{"formula": "monoclinic Hf1 S1 Se3 Zr1", "sg": "P2/m", "case": "v_{Se} (q = 0) (site 3 of 3), 24-atom cell, chemical potentials of the pure elements", "xc": "DFT-LDA", "remark": "doubtful: it includes the strain energy of another functional's geometry", "formation energy [eV]": 3.8}
{"formula": "tetragonal Au1 Nb1 Pd14", "sg": "P4/mmm", "case": "Nb_{Pd} (q = 0) (site 2 of 5), 32-atom cell, chemical potentials of the pure elements", "xc": "MACE-MPA-0 (machine-learned potential)", "formation energy [eV]": -1.6}
{"formula": "monoclinic Au1 Na1 O8 S2", "sg": "P21/c", "case": "v_{O} (q = 0) (site 2 of 4), 48-atom cell, chemical potentials of the pure elements", "xc": "r2SCAN+D3(BJ)-ATM", "formation energy [eV]": 1.7}
{"formula": "ZrNi4P2", "sg": "P42/mnm", "case": "neutral Ni vacancy, 28-atom cell, from the pure elements", "xc": "HSE06 hybrid DFT", "remark": "doubtful: it includes the strain energy of another functional's geometry", "formation energy [eV]": 1.2}
{"formula": "hexagonal As1 Ca1 Pt1", "sg": "P-6m2", "case": "Pt_{As} (q = 0), 24-atom cell, chemical potentials of the pure elements", "xc": "rMS-RPBEl", "remark": "doubtful: it includes the strain energy of another functional's geometry", "formation energy [eV]": 1.7}
{"formula": "tetragonal Bi1 Pt9 Sn2", "sg": "P4/mmm", "case": "C_{i} (q = 0), 24-atom cell, chemical potentials of the pure elements", "xc": "DFT (PBEsol)", "formation energy [eV]": 2.8}
{"formula": "rhombohedral Al10 Mg1 O16", "sg": "R3m", "case": "v_{O} (q = 0) (site 4 of 8), 27-atom cell, chemical potentials of the pure elements", "xc": "DFT-LDA", "remark": "doubtful: it includes the strain energy of another functional's geometry", "formation energy [eV]": 7.1}
{"formula": "monoclinic Hf4 N2 Zn1", "sg": "P21/m", "case": "v_{Hf} (q = 0) (3-fold site), 28-atom cell, chemical potentials of the pure elements", "xc": "MACE-MPA-0 (machine-learned potential)", "formation energy [eV]": 2.5}
{"formula": "tetragonal Al2 Au1 Ba1 Ge1", "sg": "I4mm", "case": "v_{Ge} (q = 0), 25-atom cell, chemical potentials of the pure elements", "xc": "r2SCAN meta-GGA", "formation energy [eV]": 2.1}
{"formula": "rhombohedral Cs1 Cu3 K2 Sb2", "sg": "R-3m", "case": "K_{i} (q = 0), 32-atom cell, chemical potentials of the pure elements", "xc": "rSCAN", "remark": "doubtful: it includes the strain energy of another functional's geometry", "formation energy [eV]": 0.7}
{"formula": "CsCdN3O6", "sg": "R3", "case": "neutral N vacancy, 33-atom cell, from the pure elements", "xc": "SevenNet-l3i5 (machine-learned potential)", "formation energy [eV]": 1.5}
{"formula": "orthorhombic Pd1 Pt3 W2", "sg": "Pmm2", "case": "O_{i} (q = 0), 36-atom cell, chemical potentials of the pure elements", "xc": "HSE06 hybrid DFT", "remark": "doubtful: it includes the strain energy of another functional's geometry", "formation energy [eV]": 1.3}
{"formula": "rhombohedral B1 Hf2 Te1", "sg": "R-3m", "case": "v_{B} (q = 0), 28-atom cell, chemical potentials of the pure elements", "xc": "DFT (PBEsol)", "formation energy [eV]": 2.3}
{"formula": "orthorhombic Fe6 Ni5 Pd1", "sg": "Cmmm", "case": "O_{i} (q = 0), 36-atom cell, chemical potentials of the pure elements", "xc": "r2SCAN meta-GGA", "remark": "doubtful", "formation energy [eV]": 0.9}
{"formula": "La3RhPt2In3", "sg": "P31m", "case": "neutral In vacancy, 27-atom cell, from the pure elements", "xc": "vdW-DF2", "remark": "doubtful: it includes the strain energy of another functional's geometry", "formation energy [eV]": 0.8}
{"formula": "cubic Au3 Hf1 Na1 Te4", "sg": "P-43m", "case": "v_{Na} (q = 0), 36-atom cell, chemical potentials of the pure elements", "xc": "r2SCAN meta-GGA", "formation energy [eV]": 1.6}
{"formula": "tetragonal Co1 N1 Pt1 Sr2", "sg": "P4/mmm", "case": "v_{Sr} (q = 0), 30-atom cell, chemical potentials of the pure elements", "xc": "DFT (PBEsol)", "formation energy [eV]": 3.7}
{"formula": "orthorhombic As1 In4 N1 P2", "sg": "Amm2", "case": "P_{N} (q = 0), 32-atom cell, chemical potentials of the pure elements", "xc": "HSE06 hybrid DFT", "remark": "doubtful: it includes the strain energy of another functional's geometry", "formation energy [eV]": -2.0}
{"formula": "monoclinic Ba1 In1 O5 Ta1", "sg": "C2/c", "case": "In_{Ta} (q = 0), 32-atom cell, chemical potentials of the pure elements", "xc": "HSE06 hybrid DFT", "formation energy [eV]": 10.0}
{"formula": "Pt2NiCu9", "sg": "Cmmm", "case": "neutral Cu vacancy (site 3 of 4), 24-atom cell, from the pure elements", "xc": "DFT (PBEsol)", "formation energy [eV]": 1.6}
{"formula": "triclinic As1 In7 P1 Sb5", "sg": "P1", "case": "As_{Sb} (q = 0) (site 3 of 5), 28-atom cell, chemical potentials of the pure elements", "xc": "DFT-LDA", "remark": "doubtful: it includes the strain energy of another functional's geometry", "formation energy [eV]": 0.0}
{"formula": "cubic Ga1 Mn2 Ta1", "sg": "Fm-3m", "case": "v_{Mn} (q = 0), 32-atom cell, chemical potentials of the pure elements", "xc": "PET-OMat-S (machine-learned potential)", "formation energy [eV]": 1.3}
{"formula": "Zr2WSi2", "sg": "P4/mbm", "case": "neutral W vacancy, 30-atom cell, from the pure elements", "xc": "r2SCAN meta-GGA", "formation energy [eV]": 2.0}
{"formula": "tetragonal La1 P2 Y1", "sg": "P4/mmm", "case": "v_{P} (q = 0) (next to 4 La and 2 Y), 32-atom cell, chemical potentials of the pure elements", "xc": "DFT (PBEsol)", "formation energy [eV]": 2.9}
{"formula": "triclinic Ni12 P5", "sg": "P-1", "case": "Ni_{P} (q = 0) (10-fold site), in the phosphorus-rich limit, using a cell of 34 atoms", "xc": "r2SCAN meta-GGA", "formation energy [eV]": 3.0}
{"formula": "rhombohedral Mo1 Ta2 V3", "sg": "R-3m", "case": "Mo_{V} (q = 0), 24-atom cell, chemical potentials of the pure elements", "xc": "MACE-MPA-0 (machine-learned potential)", "formation energy [eV]": 0.2}
{"formula": "monoclinic Co5 Cu2 Ni3", "sg": "Pm", "case": "Ni_{Cu} (q = 0) (next to 8 Co, 2 Cu and 2 Ni), 40-atom cell, chemical potentials of the pure elements", "xc": "r2SCAN meta-GGA", "formation energy [eV]": -0.4}
{"formula": "La2Ir3PdAl4", "sg": "P-4m2", "case": "neutral Al interstitial, 40-atom cell, from the pure elements", "xc": "PET-MAD-S 1.6 (machine-learned potential)", "formation energy [eV]": 1.9}
{"formula": "trigonal C3 Si2 W1", "sg": "P3m1", "case": "v_{C} (q = 0) (next to 3 Si and 1 W), 24-atom cell, chemical potentials of the pure elements", "xc": "DFT-LDA", "remark": "doubtful: it includes the strain energy of another functional's geometry", "formation energy [eV]": 2.0}
{"formula": "Ge5S2Se2Te", "sg": "Cm", "case": "neutral Ge vacancy (site 5 of 5), 30-atom cell, from the pure elements", "xc": "DFT (PBEsol)", "formation energy [eV]": 0.4}
{"formula": "tetragonal Ca1 Ga2 Pd1 Pt1", "sg": "I-4m2", "case": "v_{Ca} (q = 0), 25-atom cell, chemical potentials of the pure elements", "xc": "HSE06 hybrid DFT", "remark": "doubtful: it includes the strain energy of another functional's geometry", "formation energy [eV]": 2.9}
{"formula": "hexagonal Co3 Mo2 Ru3", "sg": "P-6m2", "case": "v_{Mo} (q = 0) (site 1 of 2), 24-atom cell, chemical potentials of the pure elements", "xc": "DFT-LDA", "remark": "doubtful: it includes the strain energy of another functional's geometry", "formation energy [eV]": 4.5}